Computed values

compound  symmetry  case  theory  remark  result
KNaTeBr6  P312  -  DD-RSH-CAM  -  computed largest eigenvalue gap in the neighborhood of the Fermi level 4.679 eV; computed energy separation between the highest filled and lowest empty states 4.679 eV
ScSe5  Cmcm  Bi substituting for Se (3-fold site), 1 in 30  r²SCAN+D3(BJ)  doubtful  DOS within ~0.4 eV of E_F 0.185 states/eV per atom
chalcopyrite AgGaSe2  I-42d  I substituting for Se, 1 in 16  DFT (PBEsol)  -  energy of substitution 1.07 eV
V4W3  I4/mmm  -  r2SCAN meta-GGA  -  atomic volume 14.3 A^3/atom
Pb4Se3Te  P21/m  (100) surface, 10.1 Å film  r2SCAN meta-GGA  doubtful: the cells may differ in a second way, such as a distortion that only some of them made, so their differences needn't come from the stated change  VBM depth below vacuum 4.75 eV
Au1 In3 Mg12  P4/mmm  neutral argon in an interstitial position, 32-atom cell, from the pure elements  PET-OMat-S (machine-learned potential)  -  formation energy E_f 3.11 eV
Sc2Pd5Au5  C2/m  Zn substituting for Au (next to 4 Au, 6 Pd and 2 Sc), 1 in 15  DFT (PBEsol)  -  DOS within ~0.4 eV of E_F 0.321 states/eV per atom
Ir1 Li1 Mg1 Zn1  F222  -  WC  doubtful: it includes the strain energy of another functional's geometry  mixing enthalpy with respect to I4/mmm MgIrZn2 and I4/mmm MgIrLi2 -51.35 meV atom⁻¹
Ga1 O3 V1  P63/mmc  titanium on the gallium site, 1 in 8  r²SCAN+rVV10  -  net magnetic moment of the simulation cell (spin only) 17 μB; highest spin moment of any atom 1.824 μB
C1 Zr2  R-3m  (11-20) surface plane, 5.0 Å film  DFT-LDA  doubtful: it includes the strain energy of another functional's geometry  specific surface energy 2.67 J/m²
K2HgTe2  C2/m  (110) surface, 14.6 Å film  PBEsol+D3  doubtful: it includes the strain energy of another functional's geometry  specific surface energy 0.27 J/m²
Zr2TiPt2NiGe3  Imm2  -  r²SCAN+rVV10  -  atomic volume 17.9 A^3/atom